Calculated properties

YRu2SiC (space group Cmcm) was studied in r2SCAN+rVV10, where its magnetic moment equals 0.00 μB/atom.
TiZnAl₂ (space group P4/mmm) was studied in r2SCAN+rVV10, where its magnetic moment equals 0.00 μB/atom.
Within DFT (r2SCAN), SrNb₈O₁₄ (space group Pbam) is found to have a magnetic moment of 0.00 μB/atom.
Pd₅Cu₂Au₅ (space group C2/m) was studied in DFT (r2SCAN), where its magnetic moment equals 0.00 μB/atom.
Ba₁₅Cu₃₂GeO₃₂ (space group I4̄m2) was studied in DFT (r2SCAN), where its magnetic moment equals 0.00 μB/atom.
Within r2SCANh, Hf₅ZrN₅ (space group C2/m) is found to have a magnetic moment of 0.00 μB/atom.
Within r2SCAN+rVV10, Fe₃Ni₃B₂ (space group P2₁) is found to have a magnetic moment of 1.03 μB/atom.
Within DFT (r2SCAN), GaCrSe₃ (space group Pnma) is found to have a magnetic moment of 0.00 μB/atom.
Zr₃Ru₅Si₂ (space group P4/mbm) was studied in DFT (r2SCAN), where its magnetic moment equals 0.00 μB/atom.
Within DFT (PBEsol), Pd₅Ga₃ (space group Pbam) is found to have a magnetic moment of 0.00 μB/atom.
Within r2SCAN+rVV10, ErZnAsO (space group P4/nmm) (remark: 4f moments left out) is found to have a magnetic moment of 0.00 μB/atom.
Within DFT (PBEsol), Zr₃Ta₂C₅ (space group R3̄m) is found to have a magnetic moment of 0.00 μB/atom.
Within r2SCAN+rVV10, Na₂Ga₇Ge (space group P4̄m2) is found to have a magnetic moment of 0.00 μB/atom.
Within DFT (r2SCAN), Y₂Co₃Al₉ (space group Cmcm) is found to have a magnetic moment of 0.00 μB/atom.
Within DFT (r2SCAN), CaZrGeO₅ (space group P1̄) is found to have a magnetic moment of 0.00 μB/atom.
La4As2Br3 (space group P-3m1) was studied in optB86b-vdW, where its magnetic moment equals 0.00 μB/atom.